When MnCaGe₃ (space group P6₃/mmc) is calculated with r2SCAN meta-GGA, the bulk resistivity times mean free path along the axis where the product is largest is 33.8 ×10⁻¹⁶ Ω m² and the spin polarization of the current is 5 %.

We ran r2SCAN meta-GGA on Sn₄RhSr (space group Cmcm) and found that its bulk resistivity times mean free path along the axis where the product is largest is 25.9 ×10⁻¹⁶ Ω m².

We ran r2SCAN meta-GGA on Pt₂EuAs₂ (space group P4/nmm) and found that its bulk resistivity times mean free path along the axis where the product is largest is 37.1 ×10⁻¹⁶ Ω m².

When Zn₂Cu₈Mn (space group P1̄) is calculated with r2SCAN meta-GGA, the bulk resistivity times mean free path along the axis where the product is largest is 19.2 ×10⁻¹⁶ Ω m².

We ran r2SCAN meta-GGA on CoMnScC₂ (space group I4̄m2) and found that its bulk resistivity times mean free path along the axis where the product is largest is 12.3 ×10⁻¹⁶ Ω m².

We ran r2SCAN+rVV10 on InCaBa₂Te₅ (space group Cmc2₁) and found that its bulk resistivity times mean free path along the axis where the product is largest is 94.8 ×10⁻¹⁶ Ω m².

When IrMnY (space group Imma) is calculated with r2SCAN meta-GGA, the bulk resistivity times mean free path along the axis where the product is largest is 16.5 ×10⁻¹⁶ Ω m².

When InNi₈La₃ (space group R3m) is calculated with r2SCAN meta-GGA, the bulk resistivity times mean free path along the axis where the product is largest is 40.3 ×10⁻¹⁶ Ω m².

We ran r2SCAN meta-GGA on Cr12BP3 (space group P1) and found that its bulk resistivity times mean free path along the axis where the product is largest is 109 ×10⁻¹⁶ Ω m² and its spin polarization of the current is -33 %.

When Fe₅Si₃ (space group I4/mcm) is calculated with r2SCAN meta-GGA, the bulk resistivity times mean free path along the axis where the product is largest is 49.9 ×10⁻¹⁶ Ω m².

When Ag₂Pd₅Mo (space group I4/mmm) is calculated with r2SCAN meta-GGA, the bulk resistivity times mean free path along the axis where the product is largest is 23.1 ×10⁻¹⁶ Ω m².

We ran r2SCAN meta-GGA on Al₂Zn₁₅Mg₂ (space group R3̄m) and found that its bulk resistivity times mean free path along the axis where the product is largest is 15.2 ×10⁻¹⁶ Ω m².